Relaxed structures from a DFT study of these cases:
- an O vacancy with 2 N in place of 2 O beside it near the interface of amorphous Al2O3 on amorphous SiO2
- an O vacancy near the interface of amorphous Al2O3 on amorphous SiO2

They can include metastable forms and reference structures, such as a clean host or a free molecule. Learned potentials proposed many of the starting structures, and made any amorphous part.

A periodic cell (Al52N2O145Si35, charge -3, net moment 1 μB), relaxed in r2SCAN:
234
Lattice="11 0 0 0 11 0 0 0 24.3453" pbc="T T T"
Al 2.302 8.948 0.044
Al 5.457 0.968 0.144
Al 2.534 2.77 0.079
O 0.946 2.018 0.203
Si 7.134 7.428 0.213
O 4.138 8.895 0.264
O 3.12 6.029 0.404
O 4.157 2.1 0.457
Si 8.871 5.207 0.469
O 2.139 10.573 0.538
Al 5.945 4.92 0.691
Al 0.582 0.344 0.802
Al 10.541 2.905 0.846
O 8.149 8.41 1.094
O 7.63 4.402 1.179
O 6.138 6.615 1.198
Al 9.89 7.788 1.182
O 9.646 1.477 1.252
O 1.962 8.099 1.573
O 5.315 0.167 1.737
O 2.582 3.451 1.73
O 9.545 6.094 1.69
Al 4.437 9.647 1.917
Al 2.501 6.46 1.968
O 5.409 4.04 2.072
Al 4.166 2.868 2.157
O 10.914 3.638 2.402
O 10.6 8.562 2.519
Al 8.58 1.316 2.607
O 5.766 8.648 2.628
O 0.603 10.928 2.581
Al 7.499 9.155 2.667
Al 1.369 9.282 2.806
O 7.618 10.865 2.83
O 1.282 5.598 2.928
Al 7.117 4.125 3.037
O 7.122 2.283 3.086
Al 1.555 3.74 3.142
Al 10.285 5.187 3.077
O 3.188 9.843 3.14
Al 5.958 0.888 3.329
O 3.731 6.648 3.308
Al 5.495 7.039 3.465
O 4.407 1.924 3.621
O 8.742 4.436 3.745
O 8.359 8.211 3.815
O 6.309 5.501 3.941
Al 0.31 0.893 4.016
O 9.629 1.48 4.012
O 1.546 2.117 4.025
Al 10.291 8.012 4.24
O 2.897 4.091 4.28
O 1.081 8.548 4.408
O 10.234 6.267 4.454
O 5.511 10.71 4.603
Al 3 5.764 4.777
Al 3.825 10.216 4.759
Al 3.122 2.34 4.962
O 6.005 7.719 5.17
Al 9.329 2.422 5.49
Al 9.17 5.18 5.529
Al 7.944 8.14 5.548
O 0.237 10.888 5.476
O 2.949 0.495 5.592
O 10.655 3.576 5.588
O 3.554 8.682 5.605
Al 6.203 5.793 5.772
O 4.356 5.748 5.864
Al 1.859 8.271 5.935
O 9.79 8.57 5.862
O 7.898 6.388 6.011
O 8.232 3.626 6.139
O 1.882 6.518 6.07
O 7.825 9.911 6.054
Al 6.376 10.885 6.213
O 6.429 1.565 6.34
Al 9.607 10.327 6.376
Al 1.577 0.062 6.633
O 3.343 3.015 6.596
Al 4.945 8.104 6.638
O 9.421 1.153 6.693
O 5.986 4.44 6.95
O 10.143 5.57 7.083
Al 6.932 2.982 7.171
O 5.349 9.813 7.158
Al 10.799 3.961 7.292
Al 4.26 4.527 7.328
O 1.63 9.403 7.309
O 1.171 1.399 7.681
O 1.419 4.265 7.813
Al 1.704 6.005 7.832
Al 2.444 2.807 8.21
O 9.928 10.339 8.165
Al 10.397 1.183 8.289
O 3.391 5.94 8.352
Al 9.78 6.629 8.441
O 9.982 2.956 8.494
O 8.494 7.869 8.745
O 4.082 3.487 8.825
N 0.618 7.159 8.807
O 7.164 2.735 8.892
Al 5.534 9.763 8.93
O 7.16 10.597 9.011
O 8.548 5.374 9.147
Al 4.576 7.061 9.14
O 3.675 8.728 9.125
Al 1.832 8.868 9.127
Al 8.645 9.615 9.188
Al 7.299 6.582 9.547
Al 8.665 3.51 9.612
O 4.859 0.236 9.712
O 5.72 5.616 9.724
O 6.039 8.217 9.84
O 1.854 2.598 9.873
O 1.942 10.553 9.913
O 10.722 0.949 10.132
Al 6.634 1.088 10.162
Al 4.76 4.079 10.34
O 8.34 1.612 10.633
Al 1.395 1.157 10.738
Al 0.643 6.653 10.676
Al 3.56 10.567 10.679
O 9.108 10.016 10.825
O 1.839 7.981 10.894
Si 9.45 0.544 11.114
Al 1.642 3.928 11.124
O 9.527 3.985 11.096
O 10.111 7.356 11.135
O 5.838 2.828 11.208
O 4.283 6.989 11.269
O 7.532 6.935 11.352
N 3.398 4.126 11.608
Al 5.889 7.718 11.577
O 6.473 0.064 11.69
O 2.863 0.785 11.844
Si 3.125 7.955 11.895
O 3.831 9.381 11.921
O 0.861 2.484 12.138
O 1.045 5.559 12.171
Si 8.947 7.181 12.201
O 9.957 0.82 12.639
Si 9.079 4.36 12.576
O 7.487 4.241 12.705
Si 6.317 3.174 12.756
O 9.311 5.874 13.077
Si 6.312 0.349 13.24
Si 3.595 3.86 13.241
O 6.021 8.191 13.208
Si 10.738 2.105 13.268
O 2.574 7.408 13.318
O 8.657 8.359 13.278
Si 3.278 0.865 13.434
O 6.826 1.863 13.549
O 9.832 3.381 13.626
O 5.175 3.939 13.613
Si 1.723 6.05 13.59
O 4.751 0.313 13.714
O 3.134 2.405 13.869
Si 7.268 8.728 14.045
O 2.695 4.893 14.156
O 7.144 10.337 14.215
O 2.245 10.986 14.346
O 0.273 1.637 14.72
O 0.591 6.399 14.69
Si 1.195 0.542 15.44
O 7.278 8.005 15.499
O 0.305 10.364 16.087
Si 0.024 6.494 16.177
O 9.778 5.496 16.472
O 10.482 7.982 16.523
O 1.986 1.218 16.672
Si 6.933 7.92 17.055
O 1.203 6.105 17.207
Si 10.779 9.387 17.25
O 5.477 7.247 17.324
O 8.225 1.225 17.636
O 7.048 9.47 17.617
O 1.677 3.572 17.715
Si 8.91 5.574 17.839
O 7.883 6.813 17.766
O 3.141 8.044 17.863
Si 1.93 2.023 18.045
O 8.252 4.072 17.999
O 9.497 9.995 18.012
Si 1.917 5.085 18.215
O 3.501 5.48 18.204
Si 8.042 10.654 18.188
Si 4.243 6.935 18.298
O 0.822 9.147 18.455
Si 8.086 2.57 18.603
O 3.348 1.881 18.825
Si 2.317 8.9 18.944
O 0.825 1.348 19.063
O 9.87 6.02 19.072
O 3.071 10.302 19.083
O 6.587 2.371 19.216
O 1.229 5.17 19.691
O 7.472 10.925 19.699
O 9.145 2.44 19.845
Si 3.474 0.64 19.862
O 4.668 7.117 19.866
Si 6.454 1.094 20.225
O 4.979 0.493 20.319
Si 10.81 5.649 20.343
O 2.35 8.081 20.34
Si 0.86 1.192 20.703
O 2.415 0.877 21.083
Si 3.662 7.488 21.111
Si 9.803 3.023 21.225
O 9.864 4.612 21.154
O 10.855 0.109 21.324
O 0.365 2.594 21.312
O 0.182 6.726 21.448
O 6.758 1.648 21.681
O 4.337 8.703 21.944
O 3.402 6.23 22.063
O 10.003 8.851 22.057
O 9.014 2.487 22.523
Si 10.009 10.386 22.533
Si 0.135 7.822 22.626
O 8.492 10.95 22.621
Si 7.836 1.412 22.854
O 1.608 8.419 22.912
O 2.661 3.95 23.189
Si 5.076 9.21 23.266
O 5.295 10.77 23.259
Si 3.563 5.269 23.384
O 5.137 4.873 23.538
O 6.427 8.335 23.454
O 8.08 6.287 23.86
O 10.628 10.444 24.002
O 10.611 7.324 24.059
O 7.052 1.635 24.235
O 9.95 4.224 24.23

A periodic cell (Al52N2O145Si35, charge -1, net moment 1 μB), relaxed in r2SCAN:
234
Lattice="11 0 0 0 11 0 0 0 24.3453" pbc="T T T"
Al 2.314 8.5 0.03
Al 5.338 1.054 0.116
Al 2.429 2.932 0.105
O 2.823 6.37 0.236
O 0.946 2.001 0.306
Si 7.039 7.476 0.256
O 4.116 8.777 0.285
O 4.029 2.2 0.464
Si 8.809 5.218 0.463
O 2.321 10.372 0.525
Al 5.905 4.879 0.616
Al 0.79 0.259 0.689
Al 10.423 2.861 0.841
O 9.366 1.563 1.173
O 7.554 4.408 1.165
O 5.978 6.605 1.185
O 7.999 8.385 1.238
Al 9.754 7.815 1.25
Al 3.773 10.078 1.567
O 5.102 0.228 1.704
O 2.539 3.696 1.721
O 9.445 6.107 1.694
O 1.765 8.071 1.658
Al 2.295 6.404 1.961
O 5.334 4.154 2.084
Al 4.081 2.984 2.164
O 10.809 3.598 2.396
O 0.535 10.904 2.428
Al 8.426 1.345 2.583
O 10.397 8.605 2.613
Al 7.302 9.147 2.85
O 7.434 10.894 2.824
O 1.083 5.58 2.9
Al 5.33 6.852 2.933
O 5.667 8.55 2.889
Al 1.156 9.234 2.867
Al 7.041 4.175 3.046
O 6.989 2.329 3.098
Al 10.217 5.203 3.052
O 2.963 9.929 3.104
Al 1.433 3.753 3.151
O 3.593 6.5 3.218
Al 5.85 0.892 3.277
O 4.326 1.979 3.581
O 8.662 4.473 3.726
Al 0.235 0.905 3.846
O 9.558 1.499 3.939
O 1.534 2.066 3.864
O 6.221 5.661 3.935
O 8.219 8.356 4.077
O 2.762 4.095 4.321
O 10.137 6.308 4.42
Al 10.093 8.054 4.351
O 0.921 8.534 4.464
Al 3.751 10.256 4.629
O 5.43 10.81 4.664
Al 3.006 5.743 4.832
Al 3.057 2.334 4.91
O 0.137 10.957 5.347
Al 9.463 2.453 5.43
O 2.892 0.526 5.512
O 10.832 3.552 5.468
Al 9.113 5.24 5.472
O 3.479 8.761 5.497
Al 6.158 5.945 5.785
Al 7.832 8.207 5.851
Al 1.797 8.283 5.93
O 4.328 5.715 5.963
O 7.894 6.391 5.986
O 9.713 8.591 6.047
O 8.353 3.637 6.067
O 1.931 6.536 6.094
O 6 7.73 6.243
O 7.752 10.026 6.229
Al 6.261 10.955 6.266
Al 9.562 10.408 6.397
Al 1.487 0.124 6.491
O 6.408 1.601 6.58
O 3.419 2.97 6.554
O 9.442 1.244 6.7
O 6.113 4.515 6.933
Al 4.492 8.361 6.884
O 10.153 5.582 6.975
Al 7.089 3.062 7.1
Al 0.04 4.098 7.118
O 1.448 9.51 7.183
Al 4.39 4.392 7.307
O 5.225 9.938 7.363
O 1.22 1.454 7.603
O 1.622 4.365 7.768
Al 2.093 6.162 7.93
Al 2.523 2.775 8.127
O 3.237 7.992 8.082
Al 10.476 1.3 8.242
Al 9.857 6.767 8.235
O 10.041 10.46 8.152
O 10.191 3.112 8.372
O 3.648 5.561 8.63
O 4.5 3.189 8.721
O 8.553 7.985 8.65
N 0.646 7.162 8.771
O 7.454 3.098 8.877
Al 1.809 8.798 8.872
Al 5.887 9.76 8.964
O 8.674 5.622 9.124
Al 8.918 9.625 9.219
O 7.401 10.565 9.196
Al 8.994 3.899 9.407
Al 7.333 6.719 9.612
Al 5.917 3.454 9.698
O 6.014 8.161 9.705
O 2.044 2.575 9.815
O 2.169 10.412 9.775
O 5.079 0.015 9.919
O 6.04 5.244 9.942
O 10.835 1.026 10.093
Al 4.278 5.436 10.302
Al 6.785 0.636 10.589
Al 0.68 6.678 10.644
Al 1.506 1.173 10.692
O 2.078 7.853 10.739
Al 3.643 10.52 10.732
O 9.456 9.936 10.841
O 8.375 1.379 10.863
Al 1.699 3.951 11.04
O 9.791 4.058 10.953
O 5.966 2.324 11.128
Si 9.661 0.483 11.156
O 7.581 7.221 11.324
O 10.231 7.402 11.263
O 4.474 6.824 11.428
N 3.476 4.244 11.455
Al 5.891 8.075 11.579
O 4.131 9.158 11.715
O 2.847 0.615 11.868
Si 3.235 7.807 11.86
O 6.615 10.519 11.962
O 1.014 2.526 12.07
O 1.095 5.542 12.141
Si 8.981 7.244 12.232
O 7.616 3.93 12.304
Si 9.168 4.319 12.409
O 10.275 0.758 12.637
Si 6.441 2.926 12.627
O 9.162 5.817 12.982
Si 3.736 3.896 13.073
Si 10.91 2.139 13.23
O 2.565 7.428 13.271
O 6.065 8.112 13.304
Si 6.351 0.111 13.443
O 5.337 3.837 13.364
O 8.709 8.342 13.394
Si 3.308 0.851 13.453
O 6.874 1.653 13.522
O 9.909 3.363 13.475
Si 1.774 6.015 13.57
O 4.746 0.193 13.697
O 3.268 2.428 13.675
O 2.872 4.917 14.037
Si 7.303 8.588 14.189
O 2.271 0.044 14.394
O 7.116 10.189 14.523
O 0.422 1.8 14.716
O 0.652 6.275 14.695
Si 1.209 0.621 15.477
O 7.358 7.796 15.586
O 0.229 10.483 16.047
Si 0.026 6.492 16.166
O 10.548 8.024 16.387
O 9.741 5.544 16.455
O 2.022 1.251 16.708
Si 6.924 7.828 17.126
Si 10.757 9.418 17.17
O 1.16 6.128 17.251
O 5.45 7.18 17.307
O 8.201 1.17 17.635
O 7.007 9.398 17.624
O 1.616 3.601 17.734
Si 8.901 5.524 17.849
O 3.122 8.047 17.809
O 7.841 6.738 17.894
O 8.273 4.006 17.965
O 9.45 9.93 17.955
Si 1.9 2.064 18.08
O 3.463 5.482 18.225
Si 8.003 10.595 18.178
Si 1.879 5.105 18.256
Si 4.206 6.934 18.278
O 0.82 9.209 18.357
Si 8.072 2.52 18.599
O 3.293 1.942 18.902
Si 2.306 8.949 18.858
O 0.765 1.366 19.039
O 3.082 10.345 18.97
O 9.886 5.95 19.061
O 6.569 2.331 19.207
O 7.427 10.872 19.689
O 1.235 5.194 19.752
O 4.629 7.178 19.838
Si 3.431 0.634 19.855
O 9.115 2.406 19.858
Si 6.42 1.053 20.214
O 4.93 0.486 20.336
O 2.305 8.178 20.287
Si 10.785 5.63 20.366
Si 0.783 1.147 20.666
Si 3.603 7.558 21.049
O 2.325 0.77 21.056
O 10.709 0.084 21.207
Si 9.769 2.995 21.234
O 9.856 4.58 21.171
O 0.323 2.531 21.352
O 0.057 6.74 21.47
O 6.735 1.591 21.674
O 3.294 6.28 21.965
O 4.285 8.711 21.957
O 9.875 8.874 22.091
O 8.953 2.513 22.54
Si 9.959 10.423 22.506
Si 10.999 7.838 22.639
O 8.458 10.98 22.763
Si 7.779 1.443 22.887
O 1.492 8.396 22.89
O 2.438 4.111 23.225
Si 3.365 5.416 23.331
Si 5.003 9.215 23.29
O 5.127 10.788 23.318
O 6.389 8.39 23.477
O 4.904 4.963 23.599
O 7.942 6.299 23.905
O 10.764 10.542 23.879
O 10.48 7.405 24.107
O 6.898 1.748 24.203
O 9.906 4.247 24.24

A periodic cell (Al52N2O145Si35, charge -1, net moment 1 μB), relaxed in r2SCAN:
234
Lattice="11 0 0 0 11 0 0 0 24.3453" pbc="T T T"
Al 2.321 8.447 0.04
Al 5.341 1.006 0.124
Al 2.434 2.881 0.101
O 2.821 6.321 0.217
O 0.954 1.95 0.337
Si 7.045 7.407 0.272
O 4.123 8.724 0.3
O 4.024 2.142 0.476
Si 8.819 5.151 0.489
Al 5.917 4.806 0.63
O 2.326 10.316 0.568
Al 0.8 0.21 0.74
Al 10.428 2.798 0.877
O 9.371 1.504 1.21
O 7.568 4.346 1.199
O 5.979 6.538 1.191
Al 9.757 7.749 1.264
O 8.002 8.311 1.26
Al 3.787 10.012 1.592
O 5.111 0.168 1.708
O 2.536 3.652 1.717
O 9.459 6.038 1.722
O 1.753 8.002 1.657
Al 2.286 6.33 1.943
O 5.338 4.088 2.1
Al 4.074 2.93 2.175
O 10.799 3.53 2.435
O 0.54 10.841 2.48
Al 8.438 1.268 2.62
O 10.399 8.531 2.635
O 7.441 10.819 2.834
O 1.083 5.518 2.914
Al 5.34 6.777 2.935
O 5.671 8.478 2.911
Al 7.307 9.072 2.875
Al 1.16 9.164 2.875
O 6.996 2.259 3.106
Al 1.432 3.681 3.15
Al 7.049 4.107 3.074
Al 10.205 5.125 3.096
O 2.982 9.831 3.133
O 3.593 6.438 3.188
Al 5.853 0.834 3.278
O 4.316 1.907 3.579
O 8.662 4.37 3.795
Al 0.233 0.827 3.921
O 1.52 2.001 3.891
O 6.261 5.612 3.933
O 9.541 1.387 4.005
O 8.223 8.264 4.098
O 2.757 4.023 4.303
Al 10.095 7.962 4.365
O 10.146 6.215 4.471
O 0.934 8.449 4.467
Al 3.773 10.189 4.648
O 5.451 10.735 4.654
Al 3.007 5.676 4.784
Al 3.051 2.266 4.915
O 0.195 10.839 5.409
O 2.912 0.453 5.528
Al 9.37 2.349 5.501
O 10.755 3.438 5.542
Al 9.128 5.136 5.542
O 3.499 8.707 5.579
O 4.361 5.601 5.839
Al 6.166 5.865 5.806
Al 7.858 8.126 5.878
Al 1.792 8.213 5.927
O 7.905 6.313 6.017
O 1.95 6.477 6.098
O 9.742 8.503 6.06
O 8.35 3.577 6.226
O 7.792 9.951 6.215
Al 6.348 10.955 6.218
O 6.458 1.613 6.441
O 6.014 7.658 6.353
Al 9.599 10.305 6.431
O 3.387 2.909 6.546
Al 1.545 0.034 6.551
O 9.473 1.114 6.745
Al 4.586 8.475 6.933
O 6.079 4.471 6.994
O 10.193 5.495 7.046
Al 7.026 3.012 7.25
Al 10.885 3.9 7.226
Al 4.338 4.36 7.251
O 1.616 9.396 7.262
O 5.303 10.028 7.34
O 1.236 1.346 7.659
O 1.505 4.198 7.778
Al 1.834 5.924 7.848
Al 2.514 2.712 8.164
O 10.082 10.309 8.197
Al 10.496 1.154 8.302
O 3.549 5.732 8.352
Al 9.863 6.606 8.358
O 10.122 2.923 8.501
O 3.664 8.217 8.495
O 8.555 7.855 8.746
O 4.224 3.301 8.757
N 0.696 7.106 8.769
O 7.313 2.761 8.979
Al 1.911 8.813 8.995
Al 5.889 9.956 8.993
O 7.446 10.681 9.102
O 8.682 5.367 9.189
Al 8.862 9.587 9.257
Al 4.517 6.809 9.402
Al 7.434 6.532 9.61
Al 8.873 3.509 9.652
O 5.846 5.589 9.688
O 5.95 8.266 9.693
O 5.067 0.288 9.794
O 2.231 10.488 9.831
O 1.973 2.562 9.854
O 10.883 0.88 10.154
Al 6.844 1.222 10.247
Al 4.86 3.933 10.262
Al 0.711 6.664 10.645
O 8.562 1.689 10.714
Al 3.741 10.706 10.732
Al 1.518 1.157 10.757
O 2.006 7.983 10.755
O 9.268 10.015 10.897
O 9.885 4.065 11.037
Al 1.735 3.935 11.073
O 10.211 7.42 11.146
Si 9.616 0.545 11.177
O 5.906 2.715 11.19
O 4.376 6.957 11.245
O 7.574 7.143 11.309
N 3.513 4.138 11.514
Al 5.911 8.001 11.526
O 6.708 0.092 11.73
O 4.128 9.296 11.685
Si 3.216 7.965 11.835
O 2.921 0.742 11.909
O 1.008 2.51 12.139
O 1.161 5.62 12.136
Si 9.012 7.272 12.19
O 7.679 4.155 12.345
Si 9.266 4.396 12.474
O 10.141 0.828 12.687
Si 6.462 3.199 12.686
O 9.316 5.912 13.012
Si 3.769 3.962 13.155
O 6.095 8.319 13.185
Si 6.46 0.393 13.273
Si 10.883 2.155 13.283
O 2.619 7.523 13.256
O 8.736 8.41 13.301
Si 3.41 0.942 13.49
O 5.367 4.101 13.458
O 4.867 0.305 13.635
O 6.905 1.934 13.579
O 9.942 3.426 13.576
Si 1.813 6.116 13.565
O 3.37 2.504 13.825
O 2.878 5.009 14.057
Si 7.346 8.782 14.069
O 7.261 10.395 14.277
O 2.392 0.102 14.43
O 0.42 1.747 14.742
O 0.678 6.394 14.669
Si 1.284 0.621 15.497
O 7.303 8.004 15.477
Si 0.029 6.536 16.138
O 0.369 10.425 16.058
O 9.776 5.54 16.414
O 10.486 8.041 16.388
O 2.03 1.29 16.746
Si 6.924 7.933 17.031
O 1.177 6.19 17.212
Si 10.774 9.421 17.174
O 5.457 7.278 17.267
O 8.188 1.248 17.603
O 7.028 9.484 17.576
O 1.657 3.66 17.718
O 7.859 6.811 17.731
Si 8.896 5.579 17.785
O 3.151 8.15 17.837
O 8.242 4.075 17.949
O 9.479 10.031 17.905
Si 1.921 2.127 18.101
Si 8.024 10.671 18.139
Si 1.89 5.172 18.227
O 3.469 5.569 18.2
Si 4.229 7.014 18.26
O 0.77 9.126 18.403
Si 8.054 2.583 18.581
O 3.32 1.99 18.91
Si 2.27 8.963 18.91
O 9.851 6.031 19.014
O 0.788 1.47 19.094
O 2.928 10.409 19.067
O 6.561 2.37 19.212
O 1.206 5.254 19.707
O 7.46 10.92 19.658
O 9.109 2.457 19.829
O 4.668 7.199 19.826
Si 3.419 0.695 19.884
Si 6.415 1.064 20.185
O 4.937 0.452 20.261
Si 10.754 5.694 20.315
O 2.323 8.139 20.306
Si 0.806 1.238 20.721
Si 3.632 7.522 21.047
O 2.366 0.931 21.119
O 9.819 4.644 21.114
Si 9.719 3.063 21.217
O 10.8 0.104 21.254
O 0.26 2.586 21.412
O 0.031 6.785 21.436
O 6.676 1.554 21.671
O 3.335 6.226 21.948
O 4.293 8.665 21.98
O 9.875 8.909 22.107
O 8.838 2.627 22.495
Si 9.997 10.453 22.527
Si 10.979 7.843 22.642
O 8.513 0.061 22.746
Si 7.749 1.48 22.863
O 1.481 8.371 22.909
O 2.454 4.058 23.216
Si 3.382 5.364 23.321
Si 5.019 9.162 23.31
O 5.15 10.733 23.331
O 6.402 8.329 23.494
O 4.915 4.904 23.612
O 7.949 6.225 23.926
O 10.77 10.517 23.922
O 10.449 7.37 24.095
O 6.879 1.747 24.194
O 9.924 4.184 24.271

A periodic cell (Al52N2O145Si35, charge -1, net moment 1 μB), relaxed in r2SCAN:
234
Lattice="11 0 0 0 11 0 0 0 24.3453" pbc="T T T"
Al 2.366 8.463 0.085
Al 5.291 1.021 0.171
Al 2.457 2.967 0.208
Si 7.074 7.435 0.211
O 2.852 6.303 0.289
O 4.184 8.646 0.29
O 1.021 1.981 0.389
Si 8.857 5.179 0.465
O 4.034 2.216 0.569
Al 5.948 4.84 0.626
O 2.463 10.268 0.646
Al 0.976 0.223 0.731
Al 10.477 2.835 0.858
O 9.335 1.604 1.113
O 7.598 4.383 1.195
O 6.026 6.581 1.177
O 8.014 8.359 1.203
Al 9.775 7.782 1.256
O 9.466 6.064 1.718
O 1.812 8.005 1.712
Al 4.001 9.837 1.727
O 5.111 0.222 1.771
O 2.558 3.757 1.835
Al 2.31 6.32 2.003
O 5.369 4.171 2.129
Al 4.098 3.013 2.247
O 10.854 3.59 2.41
Al 8.443 1.345 2.532
O 0.629 10.919 2.461
O 10.418 8.659 2.567
O 5.565 8.636 2.705
Al 7.269 9.186 2.745
O 7.441 10.914 2.778
Al 5.35 6.87 2.89
Al 1.233 9.237 2.867
O 1.106 5.574 3.039
O 7.027 2.338 3.131
Al 7.056 4.184 3.056
Al 10.25 5.171 3.089
O 3.635 6.482 3.24
O 3.03 9.888 3.2
Al 5.873 0.922 3.305
Al 1.426 3.745 3.309
O 4.374 2.035 3.673
O 8.686 4.356 3.82
Al 0.29 0.916 3.869
O 9.603 1.498 3.866
O 6.301 5.748 3.924
O 1.602 2.057 3.953
O 8.148 8.414 4.003
O 10.013 6.405 4.31
Al 10.072 8.144 4.281
O 0.922 8.527 4.449
O 2.778 4.099 4.47
Al 3.79 10.325 4.714
O 5.471 10.889 4.719
Al 3.051 5.774 4.868
Al 3.127 2.365 5.032
Al 9.393 2.667 5.201
O 10.863 3.684 5.247
O 0.203 10.948 5.353
Al 9.076 5.428 5.463
O 2.94 0.577 5.627
O 3.474 8.836 5.601
Al 6.161 6.073 5.795
Al 7.811 8.37 5.781
Al 1.781 8.329 5.921
O 4.379 5.74 5.966
O 7.892 6.557 6.03
O 9.705 8.713 5.951
O 2.003 6.609 6.136
O 5.986 7.882 6.14
O 7.801 10.192 6.118
O 8.525 3.842 6.232
Al 6.344 0.141 6.329
Al 9.572 10.575 6.275
O 9.488 1.443 6.515
Al 1.504 0.108 6.55
O 6.525 1.8 6.628
O 3.519 2.989 6.759
O 10.295 5.768 6.804
Al 10.883 4.141 6.948
Al 4.586 8.595 6.934
O 6.181 4.664 6.966
Al 7.19 3.259 7.205
O 1.541 9.487 7.258
Al 4.465 4.492 7.415
O 5.375 10.113 7.364
O 1.141 1.503 7.535
O 1.474 4.34 7.609
Al 1.925 6.028 7.879
Al 2.275 2.811 8.039
O 9.978 10.659 8.031
Al 10.064 6.938 8.075
Al 10.397 1.437 8.161
O 10.191 3.237 8.342
O 8.822 8.178 8.521
O 3.782 8.601 8.524
O 3.523 5.693 8.553
N 0.786 7.225 8.731
O 7.529 3.385 8.969
O 4.725 3.665 9.034
O 8.894 5.792 8.973
Al 2.03 8.889 8.995
Al 5.665 9.595 9.073
Al 8.903 9.823 9.131
O 7.263 10.419 9.209
Al 9.095 4.09 9.428
Al 7.783 7.084 9.462
O 6.217 7.927 9.63
O 2.048 2.658 9.757
O 2.152 10.586 9.804
O 5.047 0.019 9.995
O 10.828 1.157 10.01
Al 6.142 3.615 10.025
Al 4.153 5.186 10.222
O 8.347 1.392 10.538
O 6 5.306 10.544
Al 6.748 0.589 10.561
Al 1.506 1.216 10.617
Al 0.746 6.763 10.637
O 2.02 8.033 10.736
O 9.533 10.022 10.725
Al 3.609 10.601 10.841
Si 9.631 0.584 11.027
O 9.649 4.166 11.05
Al 1.671 3.959 11.111
O 4.215 6.789 11.216
O 7.869 7.011 11.21
O 6.081 2.354 11.296
Al 6.015 7.005 11.362
O 10.371 7.506 11.351
N 3.423 4.142 11.553
Si 3.215 7.905 11.844
O 2.783 0.753 11.892
O 3.971 9.287 11.866
O 0.94 2.536 12.026
O 6.754 10.646 12.005
O 1.12 5.562 12.102
Si 9.105 7.266 12.269
O 10.077 0.889 12.552
Si 9.16 4.386 12.565
O 7.621 3.953 12.664
Si 6.46 2.884 12.85
O 6.084 7.681 12.985
O 9.261 5.889 13.108
Si 10.865 2.145 13.21
Si 3.676 3.864 13.172
O 2.54 7.449 13.239
O 8.617 8.382 13.327
Si 6.316 0.105 13.454
Si 3.239 0.905 13.478
O 5.267 3.739 13.512
O 4.72 0.35 13.6
O 10.015 3.454 13.557
Si 1.778 6.046 13.555
O 6.919 1.61 13.738
O 3.097 2.458 13.821
Si 7.115 8.393 13.991
O 2.859 4.966 14.085
O 2.292 0.001 14.432
O 6.766 9.929 14.456
O 0.346 1.651 14.658
O 0.634 6.296 14.663
O 7.162 7.605 15.408
Si 1.177 0.545 15.474
Si 0.002 6.452 16.134
O 0.256 10.366 16.053
O 9.771 5.434 16.431
O 10.437 7.952 16.378
O 1.903 1.248 16.72
Si 6.886 7.756 16.976
O 1.156 6.15 17.22
Si 10.721 9.329 17.17
O 5.42 7.152 17.306
O 7.043 9.337 17.437
O 8.167 1.133 17.611
O 1.595 3.622 17.716
O 7.83 6.688 17.743
Si 8.884 5.476 17.795
O 3.14 8.089 17.861
O 9.445 9.916 17.95
O 8.245 3.963 17.962
Si 1.852 2.083 18.077
Si 7.971 10.534 18.093
Si 1.849 5.124 18.241
O 3.43 5.499 18.246
Si 4.195 6.938 18.298
O 0.75 9.048 18.374
Si 8.046 2.472 18.591
O 3.27 1.936 18.855
Si 2.242 8.916 18.905
O 9.833 5.967 19.019
O 2.877 10.374 19.048
O 0.733 1.452 19.1
O 6.558 2.265 19.234
O 7.344 10.753 19.592
O 1.181 5.212 19.729
Si 3.371 0.663 19.857
O 9.092 2.373 19.852
O 4.634 7.151 19.86
Si 6.387 0.942 20.178
O 4.877 0.423 20.274
Si 10.73 5.66 20.33
O 2.293 8.128 20.325
Si 0.77 1.219 20.722
O 2.333 0.92 21.1
O 9.79 4.61 21.122
Si 3.609 7.527 21.068
Si 9.675 3.029 21.229
O 10.784 0.068 21.253
O 0.214 2.547 21.45
O 0.009 6.763 21.448
O 6.716 1.355 21.672
O 3.321 6.255 22.005
O 4.286 8.696 21.961
O 9.906 8.902 22.196
O 8.761 2.643 22.5
Si 10.055 10.453 22.584
Si 0.012 7.812 22.668
O 8.586 0.061 22.883
Si 7.744 1.441 22.9
O 1.515 8.33 22.956
O 2.464 4.081 23.273
Si 5.021 9.164 23.295
Si 3.395 5.384 23.363
O 6.427 8.348 23.431
O 5.118 10.734 23.391
O 4.936 4.925 23.621
O 7.972 6.239 23.896
O 10.916 10.553 23.927
O 10.486 7.324 24.12
O 6.826 1.753 24.193
O 9.966 4.218 24.248
